With DFT (r2SCAN), we obtain for the (01-3) surface of Ni7Pt4 [P-1] a workfunction of 5.06 eV.
Calculations on the (332) surface of Mo5Cr4 [I4/mmm] (no spin) with DFT-LDA yield a workfunction of 4.41 eV.
Calculations on the (331) cubic Laves phase CaPt₂ surface with DFT (PBEsol) yield a workfunction of 3.54 eV.
With RPBE, we obtain for the (101) W₂B surface [I4/mcm, #140] a workfunction of 4.23 eV.
With r²SCAN+rVV10, we obtain for the (101) Ba₂Ag₅Sn₃ surface [Ibam, #72] a workfunction of 3.68 eV.
Calculations on the (0001) BaSn₂ surface [P3̄m1, #164] with r²SCAN+rVV10 yield a workfunction of 1.70 eV.
With DFT (r2SCAN), we obtain for the (0001) Ti₂VC₂ surface [R3̄m, #166] a workfunction of 4.59 eV.
Calculations on the (010) ZrGe₂ surface [Cmcm, #63] with DFT (r2SCAN) yield a workfunction of 4.25 eV.
With r²SCAN+rVV10, we obtain for the (101) surface of YbAgS2 [I41/amd] a workfunction of 5.52 eV.
With DFT (r2SCAN), we obtain for the (110) surface of SrAg4In8 [I4/mmm] a workfunction of 4.11 eV.
Calculations on the (112) LaPdCuSi₂ surface [I4̄m2, #119] with DFT (r2SCAN) yield a workfunction of 3.92 eV.
Calculations on the (100) cubic Nb₃Sn surface with r²SCAN+rVV10 yield a workfunction of 3.95 eV.
With DFT (r2SCAN), we obtain for the (111) Zr₂Al surface [I4/mcm, #140] a workfunction of 3.77 eV.
Calculations on the (202̄1) Ru₃Ir surface [P6₃/mmc, #194] with DFT (r2SCAN) yield a workfunction of 5.06 eV.
Calculations on the (010) surface of Pd5B [P21/c] with DFT (r2SCAN) yield a workfunction of 5.01 eV.
With DFT (r2SCAN), we obtain for the (111) surface of TiSn2 [Fddd] a workfunction of 4.07 eV.